{"compound": "splitting of surface-bound MoNBr into surface-bound MoBr and one nitrogen adatom on the (001) face of beta-Mo2N terminated by molybdenum and nitrogen", "method": "optB88-vdW//rev-vdW-DF2", "remark": "the same calculation in rev-vdW-DF2 missed its lab check; the surface itself rearranges", "activation energy from the adsorbed reactant [eV]": 0.73}